HSE06 on r2SCAN geometries predicts that an O atom (of a hydroxyl; neighbours Ga at 1.84 Å (which has 4 O), In at 2.21 Å (6 O); H at 0.966 Å; 0.97 Å from the defect) at interstitial H (charge -1; as a hydroxyl; nearest metals Ga at 2.3 Å, In at 2.7 Å, In at 2.7 Å, Zn at 3.1 Å and In at 3.2 Å) in amorphous 3:1:2 indium-gallium-zinc oxide (remark: such values missed their lab check; a learned potential made the glass; metals trap two of the electrons, and in HSE06 such forms are almost never as stable as charge +1; includes a lasting rearrangement of the glass; the sign means little, as η is near 1) has a ¹⁷O QCC (C_Q) of 6.83 MHz and an EFG asymmetry parameter η of 0.81. r2SCAN+rVV10 predicts that a C atom (in C2H6InO3; bonded to 3 H and In) of the adsorbed product of the step O-InMe2* + O3 → O-InMe(OOOMe)* (earlier: InMe3 binds at O-H and loses Me as CH4) on α-cristobalite SiO2(101) with 4.9 single silanols per nm² (coverage 0.61 per nm²) (remark: the product may have lower forms) has a d(C–H) of 1.09 Å, a d(C–In) of 2.12 Å and a height above the topmost non-hydrogen atom of the adsorbate-free surface of 2.4 Å. transition-state theory on r2SCAN+rVV10 predicts that the reaction HfCp2Cl2 → Hf(C5H5)2Cl* + Cl* (HfCp2Cl2 = dichlorobis(cyclopentadienyl)hafnium) at a full inhibitor layer of acetic acid (bound by AcOH → C2H3O2* + ½ H2; 7.6 per nm²), less one molecule per cell, on bare Ru(0001) (1.57 nm² cell, gas at 10 Pa) (remark: not checked against measurements; an unconfirmed saddle; with estimated vibrations) has a kB T² d ln k/dT for the reaction from the adsorbed state at 250 °C of 1.58 eV, a lg(A/s⁻¹) for the forward reaction of the adsorbed reactant, T = 250 °C of 11.6, a log10 of the rate constant from the adsorbed state in s⁻¹ at 250 °C of -3.6 and a lg(rf / s⁻¹) per site, reverse reaction excluded, T = 250 °C of -13.5. ωB97M-V//ωB97X-D3(BJ) predicts that the neutral loss of Cl from rearranged gaseous TaCl3Br2⁺ yielding the fragment ion TaCl2Br2⁺ (remark: not checked against measurements) has a dissociation energy at 0 K of 1.13 eV. r2SCAN+rVV10 gives Mo(CO)6 adsorbed on a full inhibitor layer of 1,3-dimethylimidazol-2-ylidene (bound by IMe → C5H7N2* + ½ H2; 2.6 per nm²), less one molecule per cell, on pristine Mo(110) (in-plane cell area 1.54 nm²) (remark: not checked against measurements) an energy change on adsorption of the intact molecule (negative if bound) of -0.62 eV. HSE06 on r2SCAN+rVV10 geometries gives a free-standing (101) film of 8 cation layers cut from polar orthorhombic (Pca21) Hf0.5Zr0.5O2 (polar axis c, Hf and Zr in alternate planes, with 3 × (O replaced by NH) on each face per 37 Å² cell) (remark: not checked against measurements; it may have no barrier to the lower form; sensitive to the arrangement of H; only metastable; the k-mesh can miss a band edge) an ionization potential of the positively poled surface of 3.59 eV, an IE of the P⁻ face of 5.58 eV, an electron affinity E_vac − EC on the side with positive bound polarization charge of 0.96 eV, an electron affinity (negative polarization face) of 2.96 eV and a calculated electronic band gap (counting any surface states) of 2.6 eV. LDA predicts that monoclinic (P21/c) ZrO2 with Y on 6.25% of the cation sites and compensating vacancies on 1.56% of the O sites (clamped to the polar phase's (111) plane at +2% biaxial strain, in its own lowest orientation, one quasi-random Zr30Y2O63 cell) (remark: not checked against measurements) has a total energy difference with respect to the Pca2_1 ferroelectric film of -0.4 meV per formula unit. ωB97M-V//r2SCAN+rVV10 gives the reaction Zn* + 2 Cl* + 2 THF(g) → Zn vacancy + ZnCl2(THF)2(g) at a top Zn atom (originally bonded to 4 Cl) on (100) face of ZnCl2 in the δ phase (1.82 nm² slab cell) (remark: not checked against measurements) an overall reaction energy per atom removed of 0.86 eV. r2SCAN with spin–orbit coupling + Boltzmann transport with a constant mean free path gives orthorhombic ScGe2 (Cmcm) (r2SCAN-relaxed structure, c < a < b) (remark: the same calculation in r2SCAN missed its lab check; so anisotropic that a polycrystal's value can lie far from the mean) an apparent carrier concentration from the magnitude of the mean Hall coefficient at 295 K of 3.14 ×10²² cm⁻³ and a Hall mobility per nm of mean free path at 295 K of 1.54 cm²/(V s). r2SCAN-D4/SMD//B3LYP-D4 predicts that the aqueous Si–O bond-breaking reaction between H2O and Si(OH)3-OGe(OH)3 (a molecular model of the oxide of SiGe) (associative pathway in pure water, 3 extra explicit H2O) (remark: this method missed its lab check) has an effective activation Gibbs energy at 25 °C (maximum rise above the lowest preceding minimum, reactants included) of 65.8 kJ/mol and a log₁₀(k_TST/s⁻¹) per bond (pure H₂O, 25 °C) of 1.3. RPBE//rev-vdW-DF2 gives the reaction TiI4* + SiCl3* → TiI3* + SiCl3I* on Si-terminated TiSi(210) (axes b < c < a) (remark: close to its periodic image, so may depend on the cell's size; a lower path, on which other bonds change too, may exist; a much lower path may exist) a transition-state energy relative to the separately adsorbed reactants of 2.15 eV. r2SCAN ΔSCF on HSE06 geometries gives an O atom (bonded to 2 Si at 1.61 to 1.62 Å with an angle of 131°; 3.4 Å from the defect's centre; 1.4 Å into the amorphous SiO2 from the interface) at a Si dangling bond (backed by three Si, a model of the Pb1 centre) (charge 0; spin moment 1 μB; 0.7 Å into the Si from the interface) in a stack of SiO2 on Si(001) (remark: atoms' shifts narrowly missed their lab check; one small model of the interface; the mean of any spin-split line) an O 1s CLS vs. the same atom with the defect absent of -0.03 eV. r2SCAN+rVV10 predicts that Gd-doped antipolar orthorhombic Pbca ZrO2 with 6.25% Gd on the cation sites and 1.56% charge-compensating O vacancies on the O sites (Zr30Gd2O63 SQS supercell, one configuration, matched to the polar phase's (001) plane at 0% biaxial strain, own lowest-energy orientation) has a volume/cation of 33.98 Å^3 and a mean in-plane stress (tensile positive) of -1.0 GPa. ωB97M-V//ωB97X-D3(BJ) gives the EI fragmentation pathway AsO + e⁻ → As⁺ + O + 2e⁻ (gas phase) (remark: not checked against measurements; an atom's spin-orbit lowering may be too small) a minimum energy thermochemically required for the reaction at 0 K of 14.47 eV. HSE06 (relaxed in HSE06) predicts that N on O's site in amorphous In-Zn oxide (In:Zn = 1:1) (at an O site originally bonded to Zn at 1.93 Å, In at 2.11 Å, In at 2.13 Å, In at 2.62 Å) (remark: a learned potential made the glass; not checked against measurements, and a related check on crystals missed; one site in one model) has a transition level ε(+/0) measured down from the CBM of 0.65 eV, a transition level ε(0/−) measured down from the CBM of 0.65 eV, a transition level ε(+/−) measured from the VBM of 1.31 eV, a transition level ε(+/0) measured from the VBM of 1.31 eV and a transition level ε(0/−) measured from the VBM of 1.31 eV. r2SCAN+rVV10 predicts that AlMe2Cl adsorbed on GaN(0001), with three F for every four top Ga atoms (molecularly adsorbed at 0.95 per nm²) (remark: not checked against measurements; the slab has an unscreened polarization field; counts from the monomer, though the vapour can be largely dimers; at best metastable, as a reacted form is lower in r2SCAN+rVV10; a bond of the surface opens) has an energy of adsorption, negative when adsorption is favorable of -3.27 eV. RPBE//rev-vdW-DF2 predicts that HF(ads) on F-precovered Ir(211) with an F areal density of 14.6 × 10^14 cm⁻² (slab cell with a surface area of 1.09 nm²) (remark: the same calculation in rev-vdW-DF2 missed its lab check on clean surfaces; an adsorbed state may be short-lived; the layer has a lower arrangement that the search missed) has an Ead (negative = bound) of -0.01 eV and a change in adsorption energy relative to the clean surface (positive = weaker binding) of 0.02 eV. ωB97M-V//ωB97X-D3(BJ) gives the gas-phase dissociative electron attachment e⁻ + SnH2Me → SnH2 + CH3⁻ (remark: not checked against measurements) a minimum energy thermochemically required for the reaction at 0 K of 1.68 eV. r2SCAN predicts that Al_i at the 90° Si-core Shockley partial in the basal plane of hexagonal SiC (P6_3mc) (4H polytype, Burgers vector 1/3⟨1-100⟩, line along ⟨11-20⟩, glide plane (0001), core structure: glide set, with the double-period reconstruction, one defect per 12.3 Å of line) has a nearest-neighbour distance of Al in the bulk, charge state +3 of 1.89 Å and a q_Löwdin(Al), bulk, defect charge +3 of 0.89 e. r2SCAN predicts that a Ga dangling bond (backed by two As and one O) with added H near the interface of Al2O3 on Ga-terminated GaAs(001) (depth 0.7 Å in GaAs from interface 1, upper cation-terminated GaAs(001)/Al2O3 interface) (remark: one site in one model; this method missed its lab check) has a Ga–H separation at charge state 0 of 1.573 Å, a harmonic Ga-H stretch wavenumber, charge state 0 of 1819 cm-1, an anharmonic Ga-H stretch vibration wavenumber, q = 0 of 1750 cm-1, a harmonic Ga–D stretching frequency, charge state 0 of 1296 cm-1 and an anharmonic Ga-D stretching frequency, charge state 0 of 1260 cm-1. ωB97M-V without VV10//ωB97X-D3(BJ) gives gaseous In(iPr)3 (name: triisopropylindium) a permanent dipole moment (PDM) of 0.46 D. HSE06-D3(BJ)//r2SCAN+rVV10 predicts that the reaction Al(py)2* + 3 F* → Al vacancy + AlF3(py)2(g) (py = pyridine) at a top Al atom (originally bonded to 3 F and 3 O) on fluorinated α-Al2O3 (0001) surface with an F coverage of 10.2 nm⁻² (restructured surface, 1.37 nm² supercell) (remark: not checked against measurements; a state may be metastable; the starting site has a lower form; the surface has many rebuilt forms, and lower ones may exist) has a desorption energy (E_des) of the etch product of 5.11 eV. ωB97M-V//ωB97X-D3(BJ) predicts that an intermediate of the gas-phase ligand exchange ScCl3 + Al(CH3)3 → Sc(CH3)Cl2 + Al(CH3)2Cl (singlet, with both the old and the new bonds) (remark: not checked against measurements) has an enthalpy relative to the separated reactants at 298 K of -141.1 kJ/mol. LC-ωPBE-D3(BJ)/SMD//B3LYP-D4 with no outer waters and a literature proton hydration energy gives the reaction [ReO3Cl(H2O)2] + Cl⁻ + H⁺ ⇌ [ReO2Cl2(OH)(H2O)] + H2O in aqueous solution (remark: not checked against measurements, and ωB97M-V/SMD's mean absolute error on binding constants is 8.1 log units) a log K at 25 °C of -2.7. HSE06 gives a-InGaZnO (In:Ga:Zn = 3:2:1) with one O atom replaced by N (at an O site originally bonded to Ga at 1.88 Å, Zn at 2.15 Å, In at 2.17 Å, Ga at 2.25 Å) (remark: a learned potential made the glass; not checked against measurements, and a related check on crystals missed; one site in one model) a reaction energy for filling the oxygen vacancy with ½N2 (charge state 0 → -1, Fermi level at the CBM, negative if favorable) of 0.35 eV and a reaction energy for filling the oxygen vacancy with ½N2 (charge state +2 → -1, Fermi level at the CBM, negative if favorable) of -0.08 eV. RPBE on r2SCAN+rVV10 geometries gives one Ag adatom on free-standing monolayer h-BN with a four-atom hole (one N and its three neighbours) whose 6 rim atoms each carry one H (remark: not checked against measurements) a cross-layer diffusion barrier starting at the landing site of 1.41 eV. r2SCAN-D4//ωB97X-D3(BJ) gives the dissociation of SnCl(OH) into Sn(OH) and Cl in the gas phase (remark: not checked against measurements) a bond dissociation energy at 0 K of 4.19 eV. r2SCAN+rVV10 predicts that one CO2 molecule in Si27C18O45H54 model of porous organosilicate glass (SiCOH) with two methyls for every three silicon atoms (at one supercell's bottleneck, with a closest O–H contact of 2.64 Å and its centre 2.5 Å from the nearest atom of the empty host) (remark: the glass is a bond-switching model; one of the path's saddles is unconfirmed, so the barrier may be too low) has a hop length of 2.8 Å, a max. net displacement of a matrix atom in the diffusion jump of 0.4 Å, a saddle-point energy of that single hop relative to its higher-energy endpoint (lower-precision settings) of 0.03 eV and an energy barrier for that single jump from its lower-energy side at coarser settings of 0.15 eV. B2GP-PLYP-D3(BJ)//ωB97X-D3(BJ) gives the process e⁻ + BCl2(OSiH3) → BCl2 + SiH3O⁻ (dissociative attachment, gas phase) (remark: not checked against measurements) a minimum energy thermochemically required for the reaction at 0 K of 3.22 eV. r2SCAN gives an O atom (bonded to 3 In; 3.10 Å from the defect) at an O vacancy holding one H (charge -1; as H on metal; the missing O was bonded to 3 In and 1 Zn; nearest metals In at 1.8 Å, In at 2.0 Å, Zn at 2.1 Å, In at 3.2 Å and In at 3.4 Å) in amorphous indium zinc oxide with an atomic In:Zn ratio of 2:1 (remark: not checked against measurements; a learned potential made the glass; it may ionize in a larger cell; metals trap two of the electrons, and in HSE06 such forms are almost never as stable as charge +1; includes a lasting rearrangement of the glass; without the cell's charged background, about 0.2 eV higher per unit of positive charge; with the core hole its sign may differ) a ΔEB(O 1s, initial state) with respect to the pristine-film O average of -0.20 eV and a defect-induced initial-state shift in the O 1s binding energy of the same atom of -0.01 eV. r2SCAN with HSE06 band edges gives a carbon-on-boron substitution (C_B) in c-BN (remark: a charge may not be stable; such peaks were too low in GaN; this method missed its lab check on levels) a vertical emission energy for radiative hole capture by the 0 state of 3.29 eV. CCSD(T)//ωB97X-D3(BJ) predicts that dissociative electron attachment to gas-phase GeF3Cl yielding GeF2Cl⁻ + F (remark: not checked against measurements) has a minimum energy thermochemically required for the reaction at 0 K of 1.56 eV.